Calculated properties

According to r2SCAN+rVV10, Cl3HRb6 (P3m1) has a theoretical density of 2.38 g cm⁻³, a decomposition energy (negative if stable) of 31 meV/atom, an E_coh per atom of 2.51 eV atom⁻¹ and a DOS at the Fermi level of 0.17 per eV per atom. According to r2SCAN, NbNiSn (P63/mmc) has an average volume per atom of 16.3 Å3/atom.